According to r²SCAN+SOC, Cs4TlI4Cl in I4 has a formation energy referenced to the I4 phases of Cs4TlCl5 and Cs4TlI5 of 3.032 meV/atom.